Simulation summary

1. MoNi2 (space group I4/mmm, #139): r2SCAN lattice parameter a 2.595 angstrom, cell length c 10.79 angstrom, D_calc 9.754 g cm⁻³, ⟨dNN⟩ 2.510 angstrom, minimum nearest-neighbour distance 2.468 angstrom
2. In6PAs2Sb3 (space group P3m1, #156), substitutional silicon on the arsenic site (site 2 of 2), 1 in 6: r2SCAN lattice parameter a 4.440 angstrom, cell length c 21.93 angstrom, mean dopant–neighbour distance over the 4 closest atoms 2.596 angstrom, volumetric strain based on volume per atom -0.440 %
3. Ta2Si (space group I4/mcm, #140), substitutional niobium on the silicon site, 1 in 8: r2SCAN lattice parameter a 6.214 angstrom, cell length c 5.101 angstrom, mean dopant–neighbour distance over the 10 closest atoms 2.683 angstrom, volumetric strain based on volume per atom 2.526 %
4. ZrCuSn (space group P6_3mc, #186): r2SCAN lattice parameter a 4.449 angstrom, cell length c 6.571 angstrom, D_calc 8.064 g cm⁻³, ⟨dNN⟩ 2.689 angstrom, minimum nearest-neighbour distance 2.609 angstrom
5. InGa3As2Sb2 (space group C2): HSE06 lattice parameter a 13.36 angstrom, unit-cell edge length b 6.024 angstrom, cell length c 6.027 angstrom
6. LiBa2GaS4 (space group P2_1/m, #11), substitutional bromine on the sulfur site (site 1 of 3), 1 in 16: HSE06 lattice parameter a 7.195 angstrom, unit-cell edge length b 7.011 angstrom, cell length c 8.441 angstrom, mean dopant–neighbour distance over the 2 closest atoms 2.766 angstrom, volumetric strain based on volume per atom 1.978 %
7. LaRh6Ge3As (space group P-6m2, #187), substitutional gallium on the germanium site, 1 in 9: r2SCAN lattice parameter a 7.163 angstrom, cell length c 3.902 angstrom, mean dopant–neighbour distance over the 6 closest atoms 2.564 angstrom, volumetric strain based on volume per atom 0.016 %
8. Mg14MnBi (space group P-6m2, #187), substitutional calcium on the magnesium site (next to 2 Bi and 10 Mg), 1 in 42: r2SCAN lattice parameter a 6.397 angstrom, cell length c 10.29 angstrom, mean dopant–neighbour distance over the 12 closest atoms 3.285 angstrom, volumetric strain based on volume per atom 1.317 %
9. Nb2TiSe6, substitutional arsenic on the selenium site (next to 1 Nb and 2 Ti) in a sheet, 1 in 18: r2SCAN lattice parameter a 3.519 angstrom, unit-cell edge length b 18.37 angstrom, height difference Δz between the highest and lowest atoms 3.376 angstrom, mean dopant–neighbour distance over the 3 closest atoms 2.568 angstrom, areal strain based on area per atom 0.059 %
10. antiferrodistortive SrTiO3, substitutional bismuth on the titanium site, 1 in 8: r2SCAN lattice parameter a 5.564 angstrom, cell length c 7.978 angstrom, mean dopant–neighbour distance over the 6 closest atoms 2.140 angstrom, volumetric strain based on volume per atom 3.628 %
11. CdSnAsSb (space group I212121): r2SCAN lattice parameter a 6.319 angstrom, unit-cell edge length b 6.386 angstrom, cell length c 12.53 angstrom, D_calc 5.621 g cm⁻³, ⟨dNN⟩ 2.703 angstrom, avg. distance from Sn to its 4 NNs 2.734 angstrom
12. CaSn2S5 (space group Pmmn): r2SCAN+D3(BJ) lattice parameter a 3.814 angstrom, unit-cell edge length b 17.38 angstrom, cell length c 6.460 angstrom, D_calc 3.396 g cm⁻³, ⟨dNN⟩ 2.429 angstrom, avg. interlayer spacing 8.690 angstrom
13. Pb5Cd2Se2Te5 (space group Cm), S substituting for Te (site 4 of 5), 1 in 15: r2SCAN lattice parameter a 7.713 angstrom, unit-cell edge length b 4.443 angstrom, cell length c 25.51 angstrom, mean dopant–neighbour distance over the 6 closest atoms 2.919 angstrom, volumetric strain based on volume per atom -0.650 %
14. Ba3ScSn2O9 (space group P-3m1), S substituting for O (next to 2 Sn), 1 in 18: r2SCAN lattice parameter a 5.914 angstrom, cell length c 7.339 angstrom, mean dopant–neighbour distance over the 2 closest atoms 2.481 angstrom, volumetric strain based on volume per atom 3.850 %
15. hexagonal Nb5Si3, substitutional gallium on the silicon site, 1 in 12: r2SCAN lattice parameter a 7.552 angstrom, cell length c 5.266 angstrom, volumetric strain based on volume per atom 0.492 %
16. Ba2SiSe4 (space group P21/m), Ge substituting for Si, 1 in 4: HSE06 lattice parameter a 7.033 angstrom, unit-cell edge length b 7.090 angstrom, cell length c 9.216 angstrom, mean dopant–neighbour distance over the 4 closest atoms 2.346 angstrom, volumetric strain based on volume per atom 0.617 %